DFT results

Calculations on a (001)-oriented surface of monoclinic NiCu6 (space group #12) (15.0 Å film) with r²SCAN yield a work function of 4.52 eV.
With r2SCAN+D3(BJ), we obtain for a sheet of NbWS4 (space group Cm) (1 layer) a work function of 6.05 eV.
Calculations on a two-dimensional (2D) nanosheet of ordered WSe0.5Te1.5 with r2SCAN+rVV10 (remark: doubtful) yield a work function of 4.46 eV.
Calculations on a (10-10)-oriented surface of hexagonal Sc3Zn4Si2 (space group #189) (22.2 Å film) with HISS yield a work function of 3.42 eV.
With vdW-DF-C09, we obtain for the (10-11) surface of CoNi (space group R-3m) (8.5 Å film) a work function of 4.71 eV.
Calculations on a (10-10)-oriented surface of trigonal IrRhPd (space group #164) (7.0 Å film) with HSE03 yield a work function of 5.04 eV.
Calculations on a (101)-oriented surface of tetragonal MgSc3Ni2 (space group #123) (9.1 Å film) with HSE yield a work function of 3.56 eV.
Calculations on a (11-20)-oriented surface of rhombohedral MgHf2C (space group #166) (9.8 Å film) with GGA-PBEsol yield a work function of 3.38 eV.